First-principles data

Task: estimate the HSE06 result for spinel zinc thioaluminate(100) surface (terminated by half a plane of Zn, with 2 S beneath, from the bulk band edges).
Answer: electron affinity χ 3.51 eV

Task: estimate the r²SCAN+rVV10 result for a random substitutional alloy of W0.95V0.05S2 (R3m).
Answer: mixing energy 0.7 meV atom⁻¹, mixing enthalpy interaction parameter 0.047 eV per shared site, net spin moment ms 0.00 μB per atom, theoretical density 7.43 g/cc and relative excess volume V^E/V_Vegard -0.6 %

Task: estimate the r²SCAN+U result for a neutral missing O atom in Sr2ScWO6 (R-3) (O-rich regime).
Answer: change in total magnetic moment 0.0 μ_B

Q: What does r2SCAN give for the (100) surface of NiPt5 (P4/mmm) (ending in 3 Pt over NiPt2)?
A: The workfunction is 5.14 eV.

Q: What does r²SCAN with HSE06 band edges give for Zr incorporated on the Pr sublattice in PrHo3S6 (P2_1/m) (at the chemical potential limit most favorable to the defect) (remark: further charges may be stable)?
A: The E_form (EF at midgap) is 0.42 eV.

Task: estimate the r2SCAN result for indium tellurate (In2TeO6) (P321).
Answer: dNN(Te–O) 1.92 Å and dNN(In–O) 2.11 Å

Task: estimate the r2SCAN result for the (10-10) surface of K2GeF6 (P-3m1) (ending in K over F).
Answer: out-of-plane displacement of outer potassium atoms (positive away from the slab centre) -0.22 Å

Q: What does r²SCAN with HSE06 band edges give for F on O's site in double perovskite Ba2MgWO6 (Fm-3m) (remark: further charges may be stable)?
A: The FWHM at 300 K of the luminescence from hole capture by a centre of charge 0 is 0.69 eV.

Task: estimate the DD-RSH-CAM result for a native O interstitial in sillenite bismuth silicon oxide.
Answer: (0/2+) charge transition level above the VBM 1.24 eV, (0/2+) charge transition level below the CBM 3.03 eV, (-/0) charge transition level above the VBM 2.01 eV, (-/0) charge transition level below the CBM 2.26 eV, (2-/-) charge transition level above the VBM 2.28 eV and (2-/-) charge transition level below the CBM 1.99 eV

Q: What does r²SCAN+rVV10 give for a random substitutional alloy of ZnTeS (88.9% S) (F-43m)?
A: The formation energy from the elements is -0.90 eV atom⁻¹.

Q: What does HSE06 give for Ba2CoO4(100) surface (Pnma) (terminated by O (out of BaO), with Ba (out of BaO) and Ba beneath, from the bulk band edges)?
A: The electron affinity χ is 1.55 eV.

Q: What does r2SCAN give for Y7ScO12(001) surface (C2/c) (Y-terminated, with Y2O6 beneath and, on the other side, YO2-terminated, with YScO2 beneath)?
A: The avg. surface energy γs is 1.34 J m-2, the occupied surface-state energy relative to the VBM is 0.39 eV, the depth of empty surface states below the conduction band minimum is 0.76 eV and the average of the principal surface stresses (mean of both faces, tension positive) is 0.3 N/m.